DFT results

Formula & Space group & Case & Functional & Remark & Result \\
\hline
rhombohedral Li$_2$TaNbO$_6$ & R3 & Nb_Ta + Ta_Nb antisite pair, charge: 0 & r²SCAN & - & formation energy of a close antisite pair -0.03 eV \\
hexagonal LaNiIn & P$\bar{6}$2m & neutral V$_\text{La}$ center, lanthanum chemical potential at its upper limit & r²SCAN & - & defect formation energy 3.3 eV \\
Mn5Ge3 & P63/mcm & (0001) surface, ending in Mn3Ge3 over 2 Mn & r²SCAN & - & work function Φ 4.5 eV \\
rhombohedral ScWN$_3$ & R3c & O$_\text{N}$ center & HSE06 & - & charge-state transition level (+/0) referenced to the VBM 2.44 eV; charge-state transition level (+/0) under the CBM 0.00 eV \\
A15 V3Au & Pm-3n & (111) surface, ending in 3 V over Au & r²SCAN & - & work function Φ 3.9 eV \\
La4GeSb2Se & P2/m & (100) surface, ending in half a plane of SbSe over 2 La & r2SCAN+rVV10 & - & work function Φ 4.8 eV \\
trigonal Gd$_2$SnI$_2$ & P$\bar{3}$m1 & - & r2SCAN+rVV10 & - & ΔH$_f$ -1.3 eV atom⁻¹ \\
NpRu2 & Fd-3m & (100) surface, ending in half a plane of Np over 2 Ru & r²SCAN & - & μ$_{loc}$ (topmost Np atoms) 2.07 μB; μ$_{loc}$ (topmost Ru atoms) 0.51 μB \\
monoclinic BaAlNbO$_5$ & C2/c & O$_\text{i}$ center, in the growth regime where the defect forms most readily & r2SCAN with HSE06 band edges & further charges may be stable & ΔH$_f$ (E$_F$ = E$_{VBM}$ + E$_g$/2) 1.99 eV \\
BN & F-43m & N on B's site & HSE06 & - & charge-state transition level (−/2−) referenced to the VBM 5.48 eV; charge-state transition level (−/2−) under the CBM 0.32 eV \\
TiIr & Pm-3m & (100) surface, ending in half a plane of Ir over Ti & r²SCAN & - & work function Φ 4.5 eV \\
(011)-oriented monoclinic MnGe$_2$F$_6$ surface & P2$_1$/c & top layer half a plane of F, then Ge, half a plane of F and GeF, from the bulk band edges & HSE06 & - & VBM depth below vacuum 7.3 eV \\